HfO (hafnium(II) oxide) (P-62m) (-3% uniaxial strain along [11-20], other dimensions held) was studied in MACE-MPA-0 (machine-learned potential), where its energy relative to the unstrained cell equals 8.375 meV/atom and its uniaxial stress, positive in tension equals -7.450 GPa. ordered In0.5Ga0.5Se (Fd-3m) was studied in LDA, where its computed band gap equals 0.00 eV.